Calculated properties

With hybrid DFT (HSE06), we obtain for monoclinic CaSrBa2Li4P4 (space group C2/m) (remark: doubtful: it includes the strain energy of another functional's geometry) an energy relative to the composition-weighted average of Li2BaCaP2 and Li2BaSrP2 in their P-3m1 forms of 7.445 meV atom⁻¹. Calculations on the rhombohedral Sn4CuCo2(10-11) surface (space group R-3m) (10.5 Å film) with DFT (PBEsol) yield a surface energy per unit area of 1.13 J/m^2.